With WC, we obtain for SrIn₂P₂ (R3̄m, #166) (remark: doubtful: the gap is so narrow that the bands may be crossed or inverted) a theoretical E_gap of 0.1 eV.
Calculations on Ba4Cu2Au (C2/m) with r2SCAN+SOC (remark: doubtful: it includes the strain energy of another functional's geometry) yield an enthalpy of formation of -0.2 eV/atom.